Simulation summary

According to DFT-r2SCAN, Li2LuScO4 (space group P2/c) (species: Li) has an energy required to release solid lithium of 3.08 eV per Li atom and a first-step mass loss due to Li release of 2.3 %.